{"compound": "Mg3Y3Ir2Au", "space_group": "P-62m", "system": "(10-10)-oriented surface, 19.1-Å-thick slab", "method": "GGA-PBEsol", "density of states within about 0.2 eV of the Fermi energy [states/eV per atom]": 0.618}
{"compound": "CsCdZn3As3", "space_group": "Pmm2", "system": "Zn-site Ga (site 2 of 3), 1 out of 12", "method": "BEEF-vdW", "remark": "doubtful", "ΔE_sub [eV]": 0.19}
{"compound": "Ti2Pd3In", "space_group": "P-3m1", "method": "BEEF-vdW", "density of states within about 0.4 eV of the Fermi energy [states/eV per atom]": 1.046}
{"compound": "Hf5ZrCO2", "space_group": "Cm", "method": "LAK", "density of states within about 0.4 eV of the Fermi energy [states/eV per atom]": 0.611}
{"compound": "La2Ir3CuP4", "space_group": "C222", "method": "GGA-PBEsol", "remark": "doubtful: it relaxed to a cell whose proportions differ from the given one's by over 8%", "density of states within about 0.4 eV of the Fermi energy [states/eV per atom]": 0.428}
{"compound": "Ti5InGa2", "space_group": "I4/mcm", "system": "neutral Ga vacancy, 32-atom cell", "method": "GGA-PBEsol", "density of states within about 0.4 eV of the Fermi energy [states/eV per atom]": 1.181}
{"compound": "Ti2FeIr", "space_group": "P4/mmm", "system": "(110)-oriented surface, 4.2-Å-thick slab", "method": "GGA-PBEsol", "magnetic moment [μ_B/atom]": 0.00}
{"compound": "SrMoO4", "space_group": "P2_1/c", "system": "(001)-oriented surface, 7.0-Å-thick slab", "method": "r²SCAN", "E_surf [J m-2]": 0.38}
{"compound": "IrPd5", "space_group": "P-6m2", "system": "(11-20)-oriented surface, 6.8-Å-thick slab", "method": "r²SCAN+SOC", "E_vac − EF [eV]": 4.78}
{"compound": "ordered Hf0.25Zr0.5Ti0.25Te2", "space_group": "P2/m", "system": "Te-site Sb (next to 1 Ti and 2 Zr), 1 out of 16", "method": "HSE06+D3(BJ)", "density of states within about 0.4 eV of the Fermi energy [states/eV per atom]": 0.194}
{"compound": "Co5Ni2Ge4", "space_group": "P3m1", "method": "r²SCAN", "cell length a [Å]": 3.956, "c [Å]": 9.899}
{"compound": "Zr2TiCo2Si3", "space_group": "Cmc21", "method": "r²SCAN+rVV10", "density of states within about 0.4 eV of the Fermi energy [states/eV per atom]": 0.731}